SevenNet-0 (machine-learned potential) predicts that In3Al2GaSb6 (space group P31m) (+0.75% biaxial strain in the (0001) plane) has a volume per atom of 33.5 Å³ per atom.
Measurements on SnS2 (P-3m1) find a band gap of 2.1 eV (n-type). HSE06+D3 gives berndtite (tin disulfide) (space group P-3m1) a calculated energy band gap of 2.48 eV.